At the LDA level, a neutral Cu-on-Mg antisite (site 1 of 3) in Mg6CuGaO8 in P4/mmm (32-atom cell) shows a near-Fermi-level density of states (DOS, window half-width ≈ 0.4 eV) of 0.185 states/eV per atom.
According to PBEsol+D3(BJ), a Sr dopant on a Ba site in BaCuGe3 in I4mm, #107 (1 out of 5) (remark: doubtful: it includes the strain energy of another functional's geometry) has an energy of substitution of 0.11 eV.
According to MGGAC, Ba4I5P in C2/m, #12 (remark: doubtful) has a harmonic average of the effective mass of holes over crystal directions of 4.385 m₀.
At the r2SCAN level, Pt substituting for Pd (site 1 of 2) in TiAl3-type Pd3In in I4/mmm (1 in 24) shows an energy of substitution of 0.15 eV.
According to PBEsol, a neutral Sn antisite on the Pd site in GaPd4SnZn2 in P4/mmm, #123 (32 atoms/cell) has a near-Fermi-level density of states (DOS, window half-width ≈ 0.4 eV) of 0.343 states/eV per atom.
According to r2SCAN, the (100) BaFeP2Rh surface in I-4m2, #119 (7.7 Å thick) has a theoretical band gap of 0.00 eV.
At the MS-B86bl level, HfSe2Te4Ti2 in C2/c, #15 shows a near-Fermi-level density of states (DOS, window half-width ≈ 0.4 eV) of 0.391 states/eV per atom.
At the HSE06+D3(BJ) level, the neutral S vacancy (site 6 of 8) in NbS8V2W in P3m1, #156 (36 atoms/cell) shows a near-Fermi-level density of states (DOS, window half-width ≈ 0.4 eV) of 0.115 states/eV per atom, a spin polarization P close to the Fermi level of -43.55 %, a cell spin magnetic moment of 6.842 Bohr magnetons and a largest on-site spin moment of 1.123 Bohr magnetons.